Computed values

Ca2IrSn8 in P4/mmm was studied in r2SCAN, where its average Bader charge of Ca equals 1.34 e, its average Bader charge of Ir equals -1.26 e and its average Bader charge of Sn equals -0.18 e.
HfTiCu2Sn4 in P4mm, no. 99 was studied in r2SCAN, where its average Bader charge of Hf equals 1.39 e, its average Bader charge of Ti equals 1.23 e, its average Bader charge of Cu equals -0.36 e and its average Bader charge of Sn equals -0.48 e.
C16H21NOTi in P-1, no. 2 was studied in r²SCAN+rVV10, where its average Bader charge of N equals -1.30 e, its average Bader charge of H equals 0.03 e, its average Bader charge of Ti equals 1.92 e, its average Bader charge of C equals -0.01 e and its average Bader charge of O equals -1.17 e.
KHC2O4 in P2_1/c, no. 14 was studied in r²SCAN+rVV10, where its average Bader charge of K equals 0.89 e, its average Bader charge of H equals 0.66 e, its average Bader charge of C equals 1.74 e and its average Bader charge of O equals -1.26 e.
NdMn2 in Ama2, no. 40 was studied in r2SCAN, where its average Bader charge of Nd equals 1.04 e and its average Bader charge of Mn equals -0.52 e.
Within r2SCAN, La4YGa5 in P4/mmm, no. 123 is found to have an average Bader charge of La of 1.19 e, an average Bader charge of Y of 1.48 e and an average Bader charge of Ga of -1.25 e.
CaRhSi2 in Pnma, no. 62 was studied in r2SCAN, where its average Bader charge of Ca equals 1.38 e, its average Bader charge of Rh equals -1.05 e and its average Bader charge of Si equals -0.16 e.
Within r²SCAN+rVV10, C10H10Cl2 in P2_1, no. 4 is found to have an average Bader charge of C of 0.01 e, an average Bader charge of H of 0.05 e and an average Bader charge of Cl of -0.32 e.
Within r2SCAN, Rh4Pt5Cu in P4/mmm, no. 123 is found to have an average Bader charge of Rh of 0.21 e, an average Bader charge of Pt of -0.24 e and an average Bader charge of Cu of 0.38 e.
Sc6AgC4 in Cmcm, no. 63 was studied in r2SCAN, where its average Bader charge of Sc equals 1.66 e, its average Bader charge of Ag equals -1.34 e and its average Bader charge of C equals -2.16 e.
Within r²SCAN+rVV10, NbRuTe4 in Pmn2_1, no. 31 is found to have an average Bader charge of Ru of -0.19 e, an average Bader charge of Nb of 1.28 e and an average Bader charge of Te of -0.27 e.
Within r²SCAN+rVV10, C10H10N2S6Zn in C2/c, no. 15 is found to have an average Bader charge of N of -1.36 e, an average Bader charge of H of 0.09 e, an average Bader charge of Zn of 1.06 e, an average Bader charge of C of 0.19 e and an average Bader charge of S of -0.20 e.